Simulation summary

Pb4Fe3Ru (space group R3, no. 146), at the lattice parameters of RuFe3Sn4; DFT-PBEsol (remark: doubtful); magnetic moment: 0.6 Bohr magnetons per atom